Formula & Symmetry & Functional & Result \\
\hline
NbSSe & R3m & LDA & DOS near EF (about ±0.2 eV) 0.891 states/eV per atom; ⟨vF⟩ 2.319 10⁵ m/s \\
ReSSe & R3m & r²SCAN+rVV10 & DOS near EF (about ±0.2 eV) 0.671 states/eV per atom; ⟨vF⟩ 3.630 10⁵ m/s \\
intermetallic CoRu2Cu & P-6m2 & r²SCAN & DOS near EF (about ±0.2 eV) 0.820 states/eV per atom; ⟨vF⟩ 4.461 10⁵ m/s; spin polarisation in the vicinity of the Fermi level 13.99 %; maximum spin magnetic moment on a single atom 1.739 μB \\
intermetallic SnBi & I-4m2 & r²SCAN & DOS near EF (about ±0.2 eV) 0.528 states/eV per atom; ⟨vF⟩ 10.84 10⁵ m/s \\